Task: estimate the r²SCAN result for monoclinic Ba2CaNbS6 (C2/m).
Answer: mean distance from the S site to its first shell of neighbours 2.441 Å

Q: What does r²SCAN give for monoclinic CaBiS3 (C2/m)?
A: The mean distance from the S site to its first shell of neighbours is 2.761 Å.